crystal & symmetry & functional & result \\
\hline
Tl$_{2}$UZrO$_{6}$ & Fm$\bar{3}$m, No. 225 & r2SCAN meta-GGA & electron density-of-states effective mass 22 m_e; effective DOS N$_{c}$ (T = 300 K) 2.5e+21 cm⁻³; spacing of the two lowest CBs 0.49 eV; m$_{h}$ 0.56 m_e; hole density-of-states effective mass 1.5 m_e; N$_{v}$ at 300 K 4.6e+19 cm⁻³ \\
FrMgFeF6 & Imma & r2SCAN+U & electron density-of-states effective mass 49 m_e; effective DOS N$_{c}$ (T = 300 K) 8.6e+21 cm⁻³; energy separation to the next conduction band of the same spin 0.01 eV; m$_{h}$ 23 m_e; hole density-of-states effective mass 19 m_e; N$_{v}$ at 300 K 2.1e+21 cm⁻³ \\
NaPuMo$_{2}$O$_{8}$ & I$\bar{4}$, No. 82 & r2SCAN meta-GGA & electron density-of-states effective mass 6.8 m_e; effective DOS N$_{c}$ (T = 300 K) 4.5e+20 cm⁻³; energy separation to the next conduction band of the same spin 0.03 eV; separation between the spin-up and spin-down conduction band minima 0.29 eV; m$_{h}$ 29 m_e; hole density-of-states effective mass 15 m_e \\
LiBaTiF$_{6}$ & C2/c, No. 15 & r2SCAN+U & electron density-of-states effective mass 29 m_e; effective DOS N$_{c}$ (T = 300 K) 3.9e+21 cm⁻³; energy separation to the next conduction band of the same spin 0.00 eV; separation between the spin-up and spin-down conduction band minima 0.65 eV; hole density-of-states effective mass 22 m_e; N$_{v}$ at 300 K 2.6e+21 cm⁻³ \\
ordered Mg$_{0.5}$Hg$_{0.5}$S & P$\bar{4}$m2, No. 115 & r2SCAN meta-GGA & electron density-of-states effective mass 0.19 m_e; effective DOS N$_{c}$ (T = 300 K) 2.1e+18 cm⁻³; spacing of the two lowest CBs 2.63 eV; m$_{h}$ 1.0 m_e; hole density-of-states effective mass 1.8 m_e; N$_{v}$ at 300 K 6.1e+19 cm⁻³ \\
C$_{18}$H$_{8}$N$_{4}$O$_{2}$ & C2/m, No. 12 & r2SCAN+rVV10 & electron density-of-states effective mass 3.0 m_e; effective DOS N$_{c}$ (T = 300 K) 1.3e+20 cm⁻³; spacing of the two lowest CBs 0.48 eV; m$_{h}$ 2.2 m_e; hole density-of-states effective mass 3.8 m_e; N$_{v}$ at 300 K 1.9e+20 cm⁻³ \\
TaTe$_{2}$Cl$_{6}$ & P$\bar{1}$, No. 2 & r2SCAN+rVV10 & electron density-of-states effective mass 2.3 m_e; effective DOS N$_{c}$ (T = 300 K) 8.5e+19 cm⁻³; spacing of the two lowest CBs 0.95 eV; m$_{h}$ 1.3 m_e; hole density-of-states effective mass 3.5 m_e; N$_{v}$ at 300 K 1.6e+20 cm⁻³ \\
RbNaTcF$_{6}$ & P$\bar{3}$1c, No. 163 & r2SCAN meta-GGA & electron density-of-states effective mass 27 m_e; effective DOS N$_{c}$ (T = 300 K) 3.5e+21 cm⁻³; energy separation to the next conduction band of the same spin 0.00 eV; separation between the spin-up and spin-down conduction band minima 1.38 eV; hole density-of-states effective mass 27 m_e; N$_{v}$ at 300 K 3.5e+21 cm⁻³ \\
BaLaAgS$_{3}$ & Pnma, No. 62 & r2SCAN+rVV10 & electron density-of-states effective mass 1.7 m_e; effective DOS N$_{c}$ (T = 300 K) 5.5e+19 cm⁻³; spacing of the two lowest CBs 0.00 eV; m$_{h}$ 1.2 m_e; hole density-of-states effective mass 1.1 m_e; N$_{v}$ at 300 K 2.9e+19 cm⁻³ \\
PrScTeO$_{6}$ & P$\bar{3}$1c, No. 163 & r2SCAN meta-GGA & electron density-of-states effective mass 1.2 m_e; effective DOS N$_{c}$ (T = 300 K) 3.2e+19 cm⁻³; spacing of the two lowest CBs 0.20 eV; m$_{h}$ 3.3 m_e; hole density-of-states effective mass 5.4 m_e; N$_{v}$ at 300 K 3.2e+20 cm⁻³ \\
Ca7H12I2 & P-6 & r2SCAN meta-GGA & electron density-of-states effective mass 5.0 m_e; effective DOS N$_{c}$ (T = 300 K) 2.8e+20 cm⁻³; spacing of the two lowest CBs 0.03 eV; m$_{h}$ 1.9 m_e; hole density-of-states effective mass 3.5 m_e; N$_{v}$ at 300 K 1.6e+20 cm⁻³ \\
CsLiN$_{2}$H$_{4}$S$_{2}$O$_{6}$ & P$\bar{1}$, No. 2 & r2SCAN meta-GGA & electron density-of-states effective mass 0.53 m_e; effective DOS N$_{c}$ (T = 300 K) 9.8e+18 cm⁻³; spacing of the two lowest CBs 1.36 eV; m$_{h}$ 9.5 m_e; hole density-of-states effective mass 9.1 m_e; N$_{v}$ at 300 K 6.9e+20 cm⁻³ \\
Cs3SbSe3 & P213 & r2SCAN+rVV10 & electron density-of-states effective mass 11 m_e; effective DOS N$_{c}$ (T = 300 K) 9.2e+20 cm⁻³; spacing of the two lowest CBs 0.00 eV; m$_{h}$ 12 m_e; hole density-of-states effective mass 14 m_e; N$_{v}$ at 300 K 1.3e+21 cm⁻³ \\
TlCrVCl$_{6}$ & P$\bar{3}$1c, No. 163 & r2SCAN+U+rVV10 & electron density-of-states effective mass 6.4 m_e; effective DOS N$_{c}$ (T = 300 K) 4e+20 cm⁻³; energy separation to the next conduction band of the same spin 0.00 eV; separation between the spin-up and spin-down conduction band minima 1.34 eV; m$_{h}$ 6.9 m_e; hole density-of-states effective mass 5.5 m_e \\
RbYMgTe3 & Cmcm & r2SCAN+rVV10 & electron density-of-states effective mass 0.70 m_e; effective DOS N$_{c}$ (T = 300 K) 1.5e+19 cm⁻³; spacing of the two lowest CBs 0.19 eV; m$_{h}$ 0.61 m_e; hole density-of-states effective mass 0.92 m_e; N$_{v}$ at 300 K 2.2e+19 cm⁻³ \\
La2AgGaS5 & Cmc21 & r2SCAN meta-GGA & electron density-of-states effective mass 1.3 m_e; effective DOS N$_{c}$ (T = 300 K) 3.7e+19 cm⁻³; spacing of the two lowest CBs 0.15 eV; m$_{h}$ 3.0 m_e; hole density-of-states effective mass 7.7 m_e; N$_{v}$ at 300 K 5.4e+20 cm⁻³ \\
KAgHfSeS$_{2}$ & P2$_{1}$/m, No. 11 & r2SCAN meta-GGA & electron density-of-states effective mass 1.5 m_e; effective DOS N$_{c}$ (T = 300 K) 4.4e+19 cm⁻³; spacing of the two lowest CBs 0.30 eV; m$_{h}$ 0.76 m_e; hole density-of-states effective mass 1.4 m_e; N$_{v}$ at 300 K 4e+19 cm⁻³ \\
C$_{15}$H$_{20}$N$_{2}$O$_{2}$ & C2, No. 5 & r2SCAN+rVV10 & electron density-of-states effective mass 7.1 m_e; effective DOS N$_{c}$ (T = 300 K) 4.8e+20 cm⁻³; spacing of the two lowest CBs 0.11 eV; m$_{h}$ 25 m_e; hole density-of-states effective mass 12 m_e; N$_{v}$ at 300 K 1e+21 cm⁻³ \\
Tl$_{3}$SbS$_{4}$ & P$\bar{1}$, No. 2 & r2SCAN+rVV10 & electron density-of-states effective mass 0.62 m_e; effective DOS N$_{c}$ (T = 300 K) 1.2e+19 cm⁻³; spacing of the two lowest CBs 0.20 eV; m$_{h}$ 0.99 m_e; hole density-of-states effective mass 2.5 m_e; N$_{v}$ at 300 K 1e+20 cm⁻³ \\
C$_{4}$H$_{7}$ClN$_{2}$Na$_{2}$O$_{4}$S & Imma, No. 74 & r2SCAN+rVV10 & electron density-of-states effective mass 4.0 m_e; effective DOS N$_{c}$ (T = 300 K) 2e+20 cm⁻³; spacing of the two lowest CBs 0.40 eV; m$_{h}$ 3.4 m_e; hole density-of-states effective mass 5.4 m_e; N$_{v}$ at 300 K 3.1e+20 cm⁻³ \\
NaLiIn$_{2}$Te$_{4}$ & I$\bar{4}$, No. 82 & r2SCAN+rVV10 & electron density-of-states effective mass 0.25 m_e; effective DOS N$_{c}$ (T = 300 K) 3.2e+18 cm⁻³; spacing of the two lowest CBs 0.90 eV; m$_{h}$ 0.84 m_e; hole density-of-states effective mass 0.89 m_e; N$_{v}$ at 300 K 2.1e+19 cm⁻³ \\
CsAs$_{2}$Se$_{3}$ & Pnma, No. 62 & r2SCAN+rVV10 & electron density-of-states effective mass 0.59 m_e; effective DOS N$_{c}$ (T = 300 K) 1.1e+19 cm⁻³; spacing of the two lowest CBs 0.00 eV; m$_{h}$ 1.5 m_e; hole density-of-states effective mass 3.8 m_e; N$_{v}$ at 300 K 1.9e+20 cm⁻³ \\
ordered Rb$_{2.5}$Na$_{0.5}$As & P6$_{3}$/mmc, No. 194 & r2SCAN+rVV10 & electron density-of-states effective mass 0.15 m_e; effective DOS N$_{c}$ (T = 300 K) 1.4e+18 cm⁻³; spacing of the two lowest CBs 0.76 eV; m$_{h}$ 3.8 m_e; hole density-of-states effective mass 8.3 m_e; N$_{v}$ at 300 K 5.9e+20 cm⁻³ \\
NaAlH4 & I41/a & r2SCAN meta-GGA & electron density-of-states effective mass 0.94 m_e; effective DOS N$_{c}$ (T = 300 K) 2.3e+19 cm⁻³; spacing of the two lowest CBs 0.11 eV; m$_{h}$ 3.1 m_e; hole density-of-states effective mass 9.0 m_e; N$_{v}$ at 300 K 6.8e+20 cm⁻³ \\